Ru2Co2Ni (P2/m) | r2SCAN (remark: doubtful) | bulk modulus B: 242 GPa
chalcopyrite Ga0.5Al0.5N, -2.25% biaxial strain in the (001) plane, other dimensions held | PBEsol | E_strained − E_unstrained: 16.52 meV per atom | mean biaxial stress (tension positive): -10.68 GPa
Zn3Y2Mn (P4/mmm) | r2SCAN | average volume per atom: 19.8 Å³ per atom
LaPtNiSi (R3m) | PBEsol+DMFT | largest long-lived d-shell local moment in the paramagnetic state: 0.034 μB | largest instantaneous d-shell magnetic moment: 0.991 μB | quasi-particle mass in units of the bare band mass: 1.083
Ba4AsCl5 (Immm) | PBEsol (remark: doubtful) | electron band mass: 0.49 m_0
ordered Sn0.25Si0.25Ge0.5 (P-4m2), -2.25% biaxial strain in the (001) plane, other dimensions held | r2SCAN | calculated band gap: 0.37 eV
wurtzite cadmium telluride, +3% biaxial strain in the (11-20) plane | r2SCAN | E_strained − E_unstrained: 12.34 meV per atom | mean biaxial stress (tension positive): 1.874 GPa
VPd2Au (P4/mmm), +1.5% uniaxial strain along [100] | HSE06 | average volume per atom: 15.0 Å³ per atom
RhNiCuAl3 (P4mm) | r2SCAN | crystallographic density Dx: 6.704 g/cc | nearest-neighbor distance averaged over all atoms: 2.527 angstrom | lattice constant a: 2.941 angstrom | unit cell dimension c: 8.765 angstrom | ⟨dNN⟩ (Rh site, 14-fold coordination): 2.728 angstrom
NaK3ZrSe4 (P-43m), on the lattice of NaAg3ZrSe4 | PBEsol (remark: without LO-TO splitting) | highest Γ-point phonon frequency: 350 cm^-1
Mo2SSe2Te (Pm), +1% biaxial strain in the (001) plane | HSE06+D3 | lattice constant a: 5.731 angstrom | b-axis length: 3.317 angstrom | unit cell dimension c: 6.849 angstrom | crystallographic density Dx: 6.717 g/cc | nearest-neighbor distance averaged over all atoms: 2.485 angstrom | min. Se–1NN distance: 2.511 angstrom
MgZn3Zr4Rh4 (I4mm) | HSE06 | average volume per atom: 16.7 Å³ per atom
BaCaBiH (P-6m2) | LDA | average volume per atom: 27.3 Å³ per atom
Na3As-type sodium antimonide, at 2 GPa | r2SCAN | calculated minimum direct energy gap: 1.237 eV [observed: Na3Sb (α, P63/mmc) at ambient pressure: band gap = 1.1 eV]
ScZrCoZn (P4mm) | PET-OMat-S (machine-learned potential) | bulk modulus B: 97 GPa
MoVS2Se2 (P3m1), at 4 GPa | r2SCAN+D3(BJ) | average volume per atom: 17.7 Å³ per atom